Computed values

[DFT-r2SCAN] CdZn5S5Se in Cm, neutral V_{Zn} defect (site 2 of 5), 36-atom supercell, referenced to the pure elements: formation energy = 4.37 eV
[HISS] Fe3N2(001) slab in Pnma, thickness t = 11.0 Å: net magnetic moment μ = 1.80 Bohr magnetons per atom
[DFT-PBEsol] NiAgAl3 in P3m1: density of states within about 0.4 eV of the Fermi energy = 0.222 states/eV per atom
[DFT-r2SCAN] InSnBi(110) slab in F-43m, thickness t = 12.9 Å: mean distance to the closest neighbouring atom = 3.140 angstrom, geometric slab thickness excluding atomic radii = 10.79 angstrom, minimum interatomic distance = 3.097 angstrom
[DFT-r2SCAN] SrRhAs(11-20) slab in P63/mmc, thickness t = 6.2 Å: surface energy γ = 1.02 J/m^2
[DFT-r2SCAN] Hf4ZnN2S in P-6m2: density of states within about 0.4 eV of the Fermi energy = 0.287 states/eV per atom
[DFT-HSE06] CrNiMo2B2 in Pnc2: density of states within about 0.4 eV of the Fermi energy = 0.422 states/eV per atom
[PBEsol+DMFT] HfNi2Si2 in I4/mmm, Cu_{Ni} defect, 25% Cu substitution: largest paramagnetic-state d-shell local moment at long times = 0.045 Bohr magnetons, maximum instantaneous local moment of a d shell = 0.954 Bohr magnetons
[DFT-r2SCAN] Y5SnS4 in I4/m, Br_{S} defect, on 1 of 12 sublattice sites: density of states within about 0.4 eV of the Fermi energy = 0.391 states/eV per atom
[DFT-r2SCAN] ilmenite CdSnO3, neutral Cd_{Sn} defect, cell size N_atoms = 40: average nearest-neighbor outward relaxation at the defect site = 0.103 angstrom, maximum change in position of a host atom = 0.131 angstrom
[DFT-PBEsol] Rb2O in R-3m, (11-20) surface, 6.3 Å film (remark: doubtful: the cells may differ in a second way, such as a distortion that only some of them made, so their differences needn't come from the stated change): EA = 1.52 eV
[HISS+SOC] CdInSbSe, (11-20) thin film, thickness t ≈ 9 Å (ordered-cell indices), As substitution at the outermost Sb sites: calculated E_gap = 1.90 eV
[PET-OMat-S (machine-learned potential)] Mg2C3 in Pnnm, Au substituting for Mg, 1 in 12: energy of substitution = 2.85 eV
[BEEF-vdW] Pt2AuZn6(100) slab in C2/m, thickness t = 8.1 Å (remark: doubtful: it includes the strain energy of another functional's geometry): surface energy γ = 1.21 J/m^2
[TASK] BaGaAlTe4, (100) thin film, ~8 Å thick, indexed on the ordered crystal's axes: ionization energy = 5.74 eV
[r²SCAN+SOC] Sr2SbSnP(010) slab in P21/m, thickness t = 4.4 Å (remark: doubtful: it includes the strain energy of another functional's geometry): surface energy γ = 0.53 J/m^2